r2SCAN+rVV10 gives the reaction WCl4* → WCl3* + Cl* (further dissociation; following WCl5 → WCl4* + Cl*; the grafted W is bonded to four W of the surface) on adsorbate-free W(110) (A = 1.13 nm² per surface cell) a d(W–Cl) at the TS (bond cleaved) of 2.79 angstrom and a lower bound on the magnitude of the imaginary frequency at the transition state of 56 cm⁻¹.